DFT results

Within rev-vdW-DF2 on r²SCAN+rVV10 geometries, the reaction Mg-O + HF → Mg-F + H-O of one molecule with one Mg-O bond in non-crystalline CaMgSi2O6 (at one 1.92 Å bond picked for a low transition state, with the attacked Mg bonded to 5 O, and the leaving O to 1 Si, 1 Mg and 1 Ca at angles of 119° and 131° to the bond) (remark: the same calculation in r2SCAN+rVV10 missed its lab check on reaction energies; a learned potential made the glass; other bonds change too; the search is unsure in glasses with a metal; the molecule falls apart with no barrier; the attacked bond doesn't fully break) is found to have a reaction energy (from the free gas and the empty glass, negative if favourable) of -1.35 eV. Within PBE0-D3(BJ) on r²SCAN+rVV10 geometries, the reaction Si-O + HBr → Si-Br + H-O of one molecule with one Si-O bond in organosilicate glass (SiCOH) with CH3/Si = 1/3 (Si30C10O55H30 model) (one 1.63 Å bond chosen for a low-energy final state, first coordination shell 3 O + 1 C around the attacked Si and 2 Si around the leaving O, whose bond angle is 151°) (remark: the same calculation in r2SCAN+rVV10 missed its lab check on reaction energies; the glass is a bond-switching model) is found to have a reaction energy (from the free gas and the empty glass, negative if favourable) of -0.44 eV. Within r²SCAN+rVV10//rev-vdW-DF2, H2* dissociation to 2 H* on CO/Ir(111) at a coverage of 7.8 CO/nm² (supercell area of 1.03 nm²) (remark: not checked against measurements) is found to have a reaction energy (each species adsorbed separately) of -0.96 eV. Within r²SCAN+rVV10//rev-vdW-DF2, the reaction Mo((CH3)3CN)2(N(CH3)2)* → Mo((CH3)3CN)2* + N(CH3)2* on Mo/Si-terminated tetragonal MoSi2(110) (remark: this method puts whole depositions too far uphill) is found to have a reaction energy (each species adsorbed separately) of -0.07 eV. The reaction OH* + H2S → SH* + H2O (surface group's replacement) on hydroxylated wurtzite ZnO(0001) surface with a bridging OH density of 5.6 nm⁻² (1.08 nm² supercell) was studied in ωB97M-V//r²SCAN+rVV10 (remark: not checked against measurements; the polar slab has an unscreened field; the product isn't quite the equation's), where its reaction energy (from the separated reactants to the adsorbed products, before desorption) equals -1.64 eV. AlI* → Al* + I* on Al-terminated Ni2Al3(10-11) was studied in r²SCAN+rVV10//rev-vdW-DF2 (remark: this method puts whole depositions too far uphill), where its reaction energy (each species adsorbed separately) equals -0.49 eV. Within r²SCAN+rVV10, the reaction O-H* + InMe2(dmp) → O-InMe2* + NMe2Pr (first ligand exchange; dmp = 3-dimethylaminopropyl) on hydroxylated bixbyite In2O3(111) with 3.4×10¹⁴ cm⁻² bridging OH groups (1.78 nm² supercell) (remark: not checked against measurements) is found to have a reaction energy (from the separated reactants to the separated products) of -0.79 eV, a reaction energy (from the separated reactants to the separated products, at the best site found) of -1.38 eV, a reaction energy (from the separated reactants to the adsorbed products, before desorption) of -1.63 eV and a desorption energy of the gaseous product of 0.84 eV. the reaction Al(C2H5)(Cp)* → Al(Cp)* + C2H5* on Al/Cu-terminated θ-CuAl2(101) was studied in rev-vdW-DF2 (remark: this method puts whole depositions too far uphill), where its reaction energy (each species adsorbed separately) equals -0.14 eV. Within rev-vdW-DF2, the reaction Ti(CH3)2Cp2* + H* → Ti(CH3)Cp2* + CH4* on N/Ti-terminated TiN(100) (remark: this method puts whole depositions too far uphill) is found to have a reaction energy (each species adsorbed separately) of -1.48 eV. Within r²SCAN+rVV10//rev-vdW-DF2, SiH4(ads) → SiH3(ads) + H(ads) on NbSi2(10-12) (Si termination, Nb precoverage 16.9 nm⁻²) (supercell area of 1.53 nm²) (remark: not checked against measurements; the surface itself rearranges; the layer rearranges into a lower form than its reference; an adsorbed state may be short-lived; it may split as it lands; the layer is metastable) is found to have a reaction energy (each species adsorbed separately) of -0.92 eV. The reaction CH3* → CH2* + H* (decomposition of an adsorbed fragment; the group's H moves to a surface Ga atom that is two bonds from its site, and its C atom bonds to a surface As atom that is bonded to its site) at two bonded surface atoms (Ga-CH3 and As-H) on GaAs (110) surface, otherwise clean (1.35 nm² supercell) was studied in RPBE//r²SCAN+rVV10 (remark: not checked against measurements), where its reaction energy equals 1.41 eV. the reaction Ni(CH3NC(CH3)NCH2)(Me-amd)* → Ni(Me-amd)* + CH3NC(CH3)NCH2* on Al-terminated NiAl(100) (Me-amd: N,N'-dimethylacetamidinate) was studied in rev-vdW-DF2 (remark: this method puts whole depositions too far uphill), where its reaction energy (each species adsorbed separately) equals -0.57 eV. The etch step *Ti + *OH + HF(g) → *Ti-F + H2O(g) (HF turning OH into H2O, with its F going to Ti) on hydroxylated tetragonal SrTiO3(001), SrO-ended, with 3.3 OH that bridge two Sr and 3.3 lattice OH per nm² (1.21 nm² cell) was studied in r²SCAN+rVV10 (remark: not checked against measurements; the surface is metastable, as it has a lower form), where its reaction energy (from the separated reactants to the separated products) equals -0.31 eV. Within optB88-vdW//rev-vdW-DF2, the reaction CH3NH2* → CH3* + NH2* on Pt(111) (remark: not checked against measurements) is found to have a reaction energy (each species adsorbed separately) of 0.43 eV. N(CH3)2* → CH3NCH2* + H* on the Si-terminated MnP-type RhSi(011) surface (b < a < c setting) with 12.6 Si nm⁻² preadsorbed (supercell area of 1.58 nm²) was studied in rev-vdW-DF2 (remark: not checked against measurements; the surface itself rearranges; the search may have missed a lower arrangement of the layer), where its reaction energy (each species adsorbed separately) equals -0.30 eV. The reaction Hf-O + HBr → Hf-Br + H-O of one molecule with one Hf-O bond in non-crystalline Hf2Si2O5N2 (one representative site, d(Hf–O) = 1.97 Å, ∠Hf–O–Hf = 132°, attacked Hf bound to 4 O + 2 N, leaving O to 2 Hf) was studied in PBE0-D3(BJ) on r²SCAN+rVV10 geometries (remark: the same calculation in r2SCAN+rVV10 missed its lab check on reaction energies; a learned potential made the glass; other bonds change too; the search is unsure in glasses with a metal; the molecule falls apart with no barrier; the attacked bond doesn't fully break), where its reaction energy (from the free gas and the empty glass, negative if favourable) equals 0.68 eV. Within r²SCAN+rVV10//rev-vdW-DF2, SiFN(CH3)2(a) → SiN(CH3)2(a) + F(a) on CoSi2(110)-Co/Si (remark: not checked against measurements; the surface itself rearranges) is found to have a reaction energy (each species adsorbed separately) of -0.23 eV. the reaction MoCp(CO)(NO)* → Mo(CO)(NO)* + (Cp)* on Mo(111) was studied in rev-vdW-DF2 (remark: this method puts whole depositions too far uphill), where its reaction energy (each species adsorbed separately) equals -0.04 eV. Hf(NH3)I4(a) → Hf(NH2)I4(a) + H(a) on HfN(100)-Hf/N was studied in optB88-vdW//rev-vdW-DF2 (remark: this method puts whole depositions too far uphill), where its reaction energy (each species adsorbed separately) equals -0.57 eV. the reaction CH3NC(CH3)NCH* + O* → CH3NC(CH3)NC* + OH* on Co(0001) was studied in rev-vdW-DF2 (remark: not checked against measurements), where its reaction energy (each species adsorbed separately) equals 0.13 eV. The etch step (*Ge)(*GeH)GeF2 → the surface without it + GeF2(g) (GeF2 leaving; once the site has reacted with 1 HF) on Ge(110) surface with each topmost Ge atom bonded to one H atom (cell area 1.36 nm²) was studied in r²SCAN+rVV10 (remark: not checked against measurements), where its reaction energy (to the adsorbed products, before desorption) equals 0.94 eV. Within RPBE//r²SCAN+rVV10, the etch step *Al + *NH2 + HBr(g) → *Al-Br + NH3(g) (HBr turning NH2 into NH3; once the site has reacted with 2 HBr) on clean AlN(10-10) surface (cell area 0.93 nm²) (remark: not checked against measurements; other bonds change too) is found to have a reaction energy (from the separated reactants to the separated products, at the best site found) of 0.66 eV. MoO(OH)Br2* + H* → MoOBr2* + H2O* on Si-terminated Mo5Si3(110) was studied in RPBE//rev-vdW-DF2 (remark: this method puts whole depositions too far uphill), where its reaction energy (each species adsorbed separately) equals 0.87 eV. the decomposition of surface-bound SiH3Cl to surface-bound SiH2Cl and H on Si-terminated PtSi(011) (b < a < c) bearing an F precoverage of 5.1 per nm² (supercell area of 1.58 nm²) was studied in rev-vdW-DF2 (remark: not checked against measurements; the surface itself rearranges; the layer rearranges into a higher form than its reference, and a lower one may exist; the products may have a lower form, or attract), where its reaction energy (each species adsorbed separately) equals 0.73 eV. Within HSE06-D3(BJ)//r²SCAN+rVV10, the reaction O-H* + SnMe(NMe2)3 → O-Sn(NMe2)3* + CH4 (first ligand exchange) on hydroxylated rutile-SnO2(110) carrying 4.7 terminal OH nm⁻² and 4.7 bridging OH nm⁻² (1.29 nm² supercell) (remark: not checked against measurements; other bonds change too; sensitive to the slab's thickness) is found to have a reaction energy (from the separated reactants to the separated products) of -1.94 eV, a reaction energy (from the separated reactants to the adsorbed products, before desorption) of -2.19 eV and a desorption energy of the gaseous product of 0.24 eV. Within RPBE//rev-vdW-DF2, HCHO* → HCO* + H* on Ru(0001) with 3.1 Me-amd per nm² (1.59 nm² cell, Me-amd: N,N'-dimethylacetamidinate) (remark: not checked against measurements; an adsorbed state may be short-lived) is found to have a reaction energy (each species adsorbed separately) of -0.01 eV. Within PBE0-D3(BJ) on r²SCAN+rVV10 geometries, the reaction B-O + HCl → B-Cl + H-O of one molecule with one B-O bond in borosilicate glass with an atomic ratio B:Si = 4:15 (modeled as Si30B8O72) (at one 1.37 Å bond chosen for a low-energy saddle point, where the B under attack has 3 O neighbours and the leaving O has 1 B and 1 Si, its other bond lying at 130° to this one) (remark: the same calculation in r2SCAN+rVV10 missed its lab check on reaction energies; the glass is a bond-switching model; the attacked bond doesn't fully break) is found to have a reaction energy (from the free gas and the empty glass, negative if favourable) of 0.10 eV. The etch step (*O)2SiCl2 + HCl(g) + H2O(g) → (*O)SiCl3 + *OH + H2O(g) (HCl breaking the Si-O back bond, with H2O as the proton's relay; once the site has reacted with 1 HCl) on α-cristobalite SiO2(101) surface with 4.9 single silanols/nm² (cell area 1.63 nm²) was studied in rev-vdW-DF2//r²SCAN+rVV10 (remark: not checked against measurements), where its reaction energy (from the separated reactants to the separated products) equals 0.57 eV, its reaction energy (from the separated reactants to the separated products, at the best site found) equals -0.03 eV and its reaction energy (from the separated reactants to the adsorbed products, before desorption) equals 0.00 eV. Within RPBE//r²SCAN+rVV10, the ligand transfer F* + B(CH3)3 → CH3* + BF(CH3)2, which hands CH3 to a top Mg atom (originally bonded to 5 F) on MgF2(110) slab (1.58 nm² supercell) (remark: not checked against measurements; the product has a lower form) is found to have a reaction energy (from the separated reactants to the separated products) of 2.40 eV and a desorption energy of the gaseous product of 0.25 eV. Within rev-vdW-DF2, the decomposition of adsorbed Ti(cyclo[CCHCHCHCH])Cl3 to adsorbed TiCl3 and adsorbed cyclo[CCHCHCHCH] on the Si/Ti termination of Ti5Si3(0001) (remark: this method puts whole depositions too far uphill; a bond is so stretched that an adsorbate may be little more than its pieces; the program warned about an electronic state) is found to have a reaction energy (each species adsorbed separately) of -0.47 eV. The reaction N-H* + Al2Me6 → N-Al2Me5* + CH4 (first ligand exchange) on β-Si3N4(0001) surface with 6.0 NH2/nm² and 6.0 NH/nm² (cell area 1.50 nm²) was studied in r²SCAN+rVV10 (remark: not checked against measurements), where its reaction energy (from the separated reactants to the separated products) equals -0.67 eV, its reaction energy (from the separated reactants to the separated products, at the best site found) equals -2.06 eV, its reaction energy (from the separated reactants to the adsorbed products, before desorption) equals -0.87 eV and its desorption energy of the gaseous product equals 0.20 eV. The reaction Sn-O + H2 → Sn-H + H-O of one molecule with one Sn-O bond in non-crystalline ZnSnO3 (one Sn–O bond (1.96 Å, chosen for a low saddle-point energy), Sn under attack 5-fold coordinated by O, leaving O shared by 2 Zn and 1 Sn at 104° and 124° to the bond) was studied in r²SCAN+rVV10 (remark: this method missed its lab check on reaction energies; a learned potential made the glass; the search is unsure in glasses with a metal; reducing the cations instead may be far more favourable; the attacked bond doesn't fully break; the energy may include a settling of the glass), where its reaction energy (from the free gas and the empty glass, negative if favourable) equals 0.38 eV.